In2GaTe2Se (P3m1), (11-20) surface, 6.3 Å film
functional: DFT (PBEsol)
work function: 4.62 eV

monoclinic Nb2WMoS8 (Cm), atomically thin sheet, 2 layers
functional: optB88-vdW
work function: 6.25 eV

TiSi, slab model of the (001) surface, about 10 Å thick, with Al for the outermost Si
functional: DFT-LDA
work function: 4.44 eV

TiMoAl4 (C2/m), (001) surface, 18.1 Å film
functional: DFT (r2SCAN)
work function: 4.22 eV